First-principles data

compound; case; method; remark; QTAIM charge of the attacked Si center [e]; QTAIM charge of the leaving O atom [e]; Bader charge of the oxygen from the molecule [e]; QTAIM charge of the transferred H atom [e]
amorphous-phase TiSi₂O₆; reaction Si-O + H2O → Si-OH + H-O of one molecule with one Si-O bond, one 1.66 Å Si–O bond chosen for a low transition state, attacked Si bonded to 4 O, leaving O bonded to 1 Si and 1 Ti at 142° to the bond, with the molecule alongside before reaction; r2SCAN+rVV10; "a learned potential made the glass; other bonds change too"; 3.26; -1.31; -1.42; 0.70